{"formula": "FeTi2O5", "sg": "Cmcm", "case": "(001) surface, ending in FeO over O, from the bulk band edges", "xc": "r2SCAN+U", "ionization energy [eV]": 4.10}
{"formula": "BaB2Se4", "sg": "Cccm", "case": "interstitial H", "xc": "r2SCAN+rVV10 with HSE06 band edges", "transition level above valence band (+1/0) [eV]": 1.08, "transition level below conduction band (+1/0) [eV]": 1.46, "transition level above valence band (0/-1) [eV]": 1.17, "transition level below conduction band (0/-1) [eV]": 1.37}
{"formula": "ScTiSbO6", "sg": "P-31c", "case": "W at the Sb position", "xc": "r2SCAN with HSE06 band edges", "unpaired electrons (charge +1)": 0.00, "unpaired electrons (charge 0)": 1, "unpaired electrons (charge -1)": 0.00}
{"formula": "magnesium palladium platinum oxide (MgPd2PtO6)", "sg": "Cmmm", "case": "Li at the Mg position", "xc": "HSE06", "transition level above valence band (0/-1) [eV]": 0.01, "transition level below conduction band (0/-1) [eV]": 0.48}
{"formula": "(010)-oriented indium(I) selenide surface", "sg": "Pnnm", "case": "terminated by In over Se", "xc": "r2SCAN+rVV10", "tensile surface stress averaged over directions [N/m]": 0.2}
{"formula": "Ta0.75Nb0.25Al3", "sg": "I4/mmm", "case": "random substitutional alloy", "xc": "r2SCAN", "volume [Å³ per atom]": 15.7}
{"formula": "(10-10)-oriented Y6ZnGe2S14 surface", "sg": "P3", "case": "terminated by S over S and Y, from the bulk band edges", "xc": "r2SCAN", "electron affinity [eV]": 3.77}
{"formula": "strontium copper oxide (SrCu3O4)", "sg": "P4/mmm", "case": "(100) surface, terminated by half a layer of SrCu over 2 O", "xc": "r2SCAN", "moment within spheres of topmost atoms (Cu) [μB]": 0.56}